DFT results

In experiments on Ge (Fd-3m), the bulk modulus is 77.2 GPa (diamond, 298 K). GGA-PBEsol predicts that diamond-cubic germanium (space group #227) has a compression modulus of 68 GPa. GGA-PBEsol predicts that FeCu$_{2}$Ga$_{4}$ (space group #139) (-3% (100) biaxial strain) (remark: without LO-TO splitting) has a highest-frequency Γ mode without LO–TO splitting of 334 1/cm. GGA-PBEsol gives In$_{2}$Au$_{4}$PBi (space group #139) a ρ$_{calc}$ of 12.05 g/cm^3, an average distance from each atom to its closest neighbor of 2.680 Å, a lattice parameter a of 5.580 Å, a unit cell dimension c of 11.13 Å and a mean bond length between the P site and its 6 nearest neighbours of 2.696 Å. HSE06 predicts that Cd$_{2}$Zn (space group #12) (remark: doubtful) has a Fermi velocity averaged over the Fermi surface of 14.81 10⁵ m/s. GAM gives GaBP$_{2}$ (space group #8) (remark: doubtful) an average electron effective mass of 0.39 m_0. SevenNet-0+D3(BJ) (machine-learned potential) gives BiSb$_{3}$STe$_{5}$ (space group #6) (under uniaxial strain of +1.2% in the [001] direction) (remark: without LO-TO splitting) a highest-frequency Γ mode without LO–TO splitting of 172 1/cm. r2SCAN0 gives Ga2SiSe (space group I-42d) (+1% biaxial strain in the (100) plane, other dimensions held) a calculated min. direct gap of 2.557 eV. HSE06 predicts that Ni$_{3}$SnN (space group #221) (+3% equibiaxial strain in (111), other strain components zero) has a frequency of the lowest Γ-point optical mode (negative values denote imaginary frequencies) of 45.30 1/cm. GGA-PBEsol predicts that K5H3F2 (space group C2/m) has a mean atomic volume of 20.4 Å³ per atom. r²SCAN predicts that LiOsF6 (space group R-3) has a frequency of the lowest Γ-point optical mode (negative values denote imaginary frequencies) of 102.6 1/cm. PET-OMAD-S (machine-learned potential) predicts that CdSnSe$_{2}$ (space group #123) has a mean atomic volume of 24.1 Å³ per atom. sX-LDA predicts that MgZn5Se4Te2 (space group P31m) has a calculated electronic band gap of 2.04 eV. GGA-PBEsol predicts that HgCu$_{3}$O$_{2}$ (space group #3) has a formation energy per atom of -0.30 eV atom⁻¹. MACE-MPA-0 (machine-learned potential) gives SrLaIr (space group #63) (cell parameters taken from SrLaCo) a frequency of the lowest Γ-point optical mode (negative values denote imaginary frequencies) of 25.77 1/cm. MGGAC predicts that InAl$_{2}$PBi$_{2}$ (space group #156) has a calculated electronic band gap of 0.00 eV. As measured, unstrained InCuS2 (I-42d) has a band gap of 1.53 eV (bulk). DD-RSH-CAM gives InCuS$_{2}$ (space group #156) (cell parameters taken from YCuS$_{2}$) a calculated electronic band gap of 1.38 eV. r2SCAN+SOC predicts that TaV$_{5}$ (space group #164) has a DOS within ~0.2 eV of E$_{F}$ of 1.544 states/eV per atom. LDA gives ZnAlPSe (space group #160) (remark: doubtful: it includes the strain energy of another functional's geometry) a formation energy per atom of -0.63 eV atom⁻¹. PET-MAD-S 1.6 (machine-learned potential) predicts that sodium phosphanide (space group #44) has a frequency of the lowest Γ-point optical mode (negative values denote imaginary frequencies) of 117.5 1/cm. In experiments on CdS (P63mc), the shear modulus is 15 GPa and the Young's modulus is 42 GPa. GGA-PBEsol predicts that cubic cadmium monosulfide (space group #216) has a polycrystalline shear modulus in the Voigt-Reuss-Hill approximation of 17.68 GPa, a Young's modulus (Voigt–Reuss–Hill average) of 48.42 GPa, an elastic constant C$_{11}$ of 74.73 GPa, an elastic constant C$_{12}$ of 55.50 GPa and an elastic constant C$_{44}$ of 26.56 GPa. In the lab, unstrained CoPt (phase not stated) shows a band gap of 0 eV (metallic, no gap). HSE06 predicts that L10 CoPt (space group P4/mmm) (+2.4% uniaxial strain along [110], other dimensions held) has a calculated electronic band gap of 0.00 eV. SevenNet-l3i5 (machine-learned potential) predicts that Ba$_{2}$TiMnSe$_{6}$ (space group #164) (+2.25% (0001) biaxial strain) (remark: not the ground state; without LO-TO splitting) has a highest-frequency Γ mode without LO–TO splitting of 263 1/cm. GGA-PBEsol predicts that Cs$_{2}$KNa$_{3}$H$_{4}$F$_{2}$ (space group #5) has a compression modulus of 20 GPa. HSE06 gives ZnGa2ZrN4 (space group I-4) a frequency of the lowest Γ-point optical mode (negative values denote imaginary frequencies) of 173.7 1/cm.